Simulation summary

Oxygen on the fluorine site in L-SbOF (in the growth that favours it most) was studied in r2SCAN+rVV10 with HSE06 band edges, where its formation energy with Fermi level at valence band top (charge 0) equals 1.61 eV and its formation energy with Fermi level at valence band top (charge -1) equals 2.57 eV.

Within r2SCAN with HSE06 band edges, Al on Hf's site in Hf7ZrO16 (P1) (site 1a at 0.53 0.03 0.56, in the growth that favours it most) is found to have a formation energy with Fermi level at valence band top (charge 0) of 2.67 eV and a formation energy with Fermi level at valence band top (charge -1) of 3.71 eV.

Vanadium-site molybdenum in V2Te2O9 (P21/c) (site 4e at -0.0 0.25 0.04, in the growth that favours it most) was studied in r2SCAN with HSE06 band edges (remark: further charges may be stable), where its formation energy with Fermi level at valence band top (charge +1) equals -2.21 eV and its formation energy with Fermi level at valence band top (charge 0) equals 0.20 eV.

A tungsten vacancy defect in orthorhombic WO3 (Pbcn) (in the growth that favours it most) was studied in r2SCAN with HSE06 band edges (remark: further charges may be stable), where its formation energy with Fermi level at valence band top (charge +2) equals 4.70 eV, its formation energy with Fermi level at valence band top (charge +1) equals 6.20 eV, its formation energy with Fermi level at valence band top (charge 0) equals 7.79 eV, its formation energy with Fermi level at valence band top (charge -1) equals 9.37 eV and its formation energy with Fermi level at valence band top (charge -2) equals 11.21 eV.

A tantalum interstitial in Sr2TaN3 (C2/c) (in the growth that favours it most) was studied in r2SCAN with HSE06 band edges, where its formation energy with Fermi level at valence band top (charge +2) equals -0.60 eV.

A mercury interstitial in Hg2GeO4 (Fddd) (in equilibrium with the phases into which the crystal would decompose) was studied in r2SCAN+rVV10 with HSE06 band edges (remark: further charges may be stable), where its formation energy with Fermi level at valence band top (charge +2) equals -0.83 eV and its formation energy with Fermi level at valence band top (charge +1) equals 1.11 eV.

Titanium-site aluminum in Ti3Sn7O20 (Cmmm) (site 2a at 0 0 0, in the growth that favours it most) was studied in r2SCAN with HSE06 band edges (remark: further charges may be stable), where its formation energy with Fermi level at valence band top (charge 0) equals 1.61 eV.

Within r2SCAN with HSE06 band edges, oxygen-site chlorine in TiNb3O6 (R-3) (site 18f at 0.08 0.24 0.17, in the growth that favours it most) is found to have a formation energy with Fermi level at valence band top (charge +1) of 0.61 eV and a formation energy with Fermi level at valence band top (charge 0) of 1.90 eV.